DFT results

Crystal & Symmetry & Case & Theory & Remark & Result \\
\hline
monoclinic HgZn2Te3 & Cm & atomic ordering with Cm symmetry & GGA-PBEsol & - & V/N 29.8 Å^3/atom \\
Li2AgIn & F-43m & - & GGA-PBEsol & - & E_f -0.31 eV per atom \\
orthorhombic BiSb3S3Te3 & Imm2 & under an applied pressure of 6 GPa & revTPSS & - & near-Fermi-level density of states (DOS, window half-width ≈ 0.2 eV) 0.469 states/eV per atom \\
tetragonal Ir5CoNi2 & I4/mmm & - & GGA-PBEsol & doubtful & net spin moment 0.39 μB per atom \\
CO & Pnma & at 2 GPa & DFT-LDA & - & me* 1.15 mₑ \\
trigonal Nb2Co & P-3m1 & using the Nb2Ru cell parameters & LDA (VWN) & - & near-Fermi-level density of states (DOS, window half-width ≈ 0.2 eV) 1.027 states/eV per atom; spin polarization ratio near the Fermi energy 26.39 %; largest single-site spin moment (m_max) 1.026 μ_B \\
tetragonal ordered Mo0.5W0.5O3 & P4mm & -3% isotropic strain within the (001) plane & r²SCAN & - & V/N 13.9 Å^3/atom \\
tetragonal Sc2Pd3Ag & P4mm & +2% isotropic strain within the (001) plane & r2SCAN+rVV10 & - & near-Fermi-level density of states (DOS, window half-width ≈ 0.2 eV) 0.561 states/eV per atom \\